DFT results

With r²SCAN+rVV10, we obtain for the reaction SiCl4 → SiCl3* + Cl* (opening one of the surface's Si-Si bonds) on dimerized Si(100)-(2×1) surface saturated with one H atom per dimer atom (1.18 nm² surface unit cell) (remark: other bonds change too) a length of the new Si-Si bond in the product of 2.34 Å and a length of the new Cl-Si bond in the product of 2.07 Å.